formula & space group & system & theory & result \\
\hline
tetragonal VGe₂ & #139 & - & WC & mean density of states in a window of roughly ±0.2 eV centred on EF 0.436 states/eV per atom; average Fermi velocity 4.799 10⁵ m/s \\
hexagonal Ag₅Ti & #189 & on the lattice of ScAg5 & DFT-r2SCAN & mean density of states in a window of roughly ±0.2 eV centred on EF 0.820 states/eV per atom; orientationally averaged unscreened plasma frequency 4.069 eV; intraband plasma energy for polarisation parallel to the basal plane 4.237 eV; c-axis Drude plasma frequency 3.710 eV; bulk resistivity × MFP, directional mean 11.53 10⁻¹⁶ Ω m²; ρ0λ within the basal plane 11.52 10⁻¹⁶ Ω m² \\